r2SCAN+rVV10//rev-vdW-DF2 predicts that the reaction SiCl2N(CH3)2* → N(CH3)2* + SiCl2* on Co/Si-terminated CoSi2(110) (remark: the same calculation in rev-vdW-DF2 missed its lab check) has an activation barrier from the adsorbed reactant of 0.71 eV. rev-vdW-DF2 predicts that SiClN(CH$_3$)$_2$* dissociation into N(CH$_3$)$_2$* + SiCl* on ScSi(010) with a mixed Sc/Si termination (c < a < b) (remark: this method missed its lab check; further bonds break past the saddle) has an activation barrier from the adsorbed reactant of 0.63 eV. rev-vdW-DF2 gives the elementary step H$_2$O(ad) → OH(ad) + H(ad) on acac-modified Ru(0001) (ligand density 2.5 nm⁻²) (1.59 nm² cell, acac: acetylacetonate) (remark: this method missed its lab check on clean surfaces' barriers) an activation barrier from the adsorbed reactant of 1.26 eV and a reverse activation barrier from the separately adsorbed products of 1.25 eV. r2SCAN+rVV10//rev-vdW-DF2 gives CH$_3$CH$_2$I* → C$_2$H$_5$* + I* on Rh(111) already carrying 9.9 × 10¹⁴ CO/cm² (1.01 nm² cell) (remark: the same calculation in rev-vdW-DF2 missed its lab check on clean surfaces' barriers; the slab's lower magnetic state isn't used) an activation barrier from the adsorbed reactant of 0.89 eV, a reverse activation barrier from the separately adsorbed products of 1.24 eV and an energy of the transition state less that on the clean surface, both relative to the gas of 0.88 eV. RPBE//rev-vdW-DF2 predicts that the elementary step OH* + * → H* + O* on Ir(211) with 9.1 O/nm² pre-adsorbed (1.09 nm² cell) (remark: the layer rearranges into a higher form than its reference, and a lower one may exist; the layer has a lower arrangement that the search missed; the search may have missed a lower arrangement of the layer) has an activation barrier from the adsorbed reactant of 1.39 eV. RPBE//rev-vdW-DF2 gives the reaction Si3H8* → SiH3SiH2* + SiH3* on Ni/Si-terminated NiSi(111) precovered with 0.6 iPr-dad per nm² (1.54 nm² cell, iPr-dad: 1,4-diisopropyl-1,4-diazabutadiene) (remark: an adsorbed state may be short-lived; a lower path, on which other bonds change too, may exist; the reactant is unbound in this method, so this means little) an activation barrier from the adsorbed reactant of 0.89 eV. r2SCAN+rVV10//rev-vdW-DF2 predicts that Mo(C$_6$H$_6$)(CO)$_3$* → Mo(C$_6$H$_6$)(CO)$_2$* + CO* on Mo(110) with 9.1 CO/nm² preadsorbed (1.75 nm² cell) (remark: the same calculation in rev-vdW-DF2 missed its lab check on clean surfaces' barriers; the barrier may be too high, as the path starts above the reactants' lowest state) has an activation barrier from the adsorbed reactant of 1.84 eV and an energy of the transition state less that on the clean surface, both relative to the gas of 1.88 eV. optB88-vdW//rev-vdW-DF2 gives the reaction Al(N(CH3)2)2Cl* → Al(N(CH3)2)Cl* + N(CH3)2* on Al-terminated NiAl(100) (remark: the same calculation in rev-vdW-DF2 missed its lab check) an activation barrier from the adsorbed reactant of 0.84 eV and an energy of the transition state relative to the gas-phase reactant of -2.84 eV.